* barium calcium hafnium oxide (BaCaHf2O6) (Fm-3m, No. 225): DFT-PBE formation energy -3.25 eV/atom
* mercury zinc sulfide (Hg4ZnS5) (R3m, No. 160): BLYP formation energy -0.42 eV/atom
* strontium calcium ruthenium oxide (SrCaRu2O6) (Imm2, No. 44): DFT (LDA) formation energy -2.21 eV/atom
* strontium lead titanium oxide (Sr2PbTiO6) (I4/m, No. 87): rSCAN (remark: doubtful: it includes the strain energy of another functional's geometry) formation energy -2.71 eV/atom
* sodium tantalum niobium oxide (Na2TaNbO6) (C2, No. 5): DFT-PBEsol formation energy -2.61 eV/atom
* SnGeS2 (Cmc2_1, No. 36): DFT (LDA) (remark: doubtful: it includes the strain energy of another functional's geometry) formation energy -0.41 eV/atom
* In4AlSb5 (Cm): PET-OMat-S (machine-learned potential) formation energy -0.11 eV/atom
* FeRuCo6Si8 (R3): SevenNet-l3i5 (machine-learned potential) formation energy -0.59 eV/atom
* niobium thallium aluminum arsenide (NbTlAlAs2) (P-4m2, No. 115): DFT-PBEsol formation energy -0.05 eV/atom
* Ti2NbCN2 (P-3m1, No. 164): DFT-PBE (remark: doubtful: it includes the strain energy of another functional's geometry) formation energy -1.28 eV/atom
* P5I2 (R-3m): SCAN (remark: doubtful: it includes the strain energy of another functional's geometry) formation energy 0.34 eV/atom
* Sn2SiC (P-6m2, No. 187): MS2 (remark: doubtful: it includes the strain energy of another functional's geometry) formation energy 1.95 eV/atom